Simulation summary

## MgCd2Zn2Te5 [R3m]
r2SCAN+D3(BJ) results
calculated electronic band gap: 1.49 eV

## Cs2Au2Zn2TeSe3 [Cm]
r²SCAN results
volume: 30.8 Å³/atom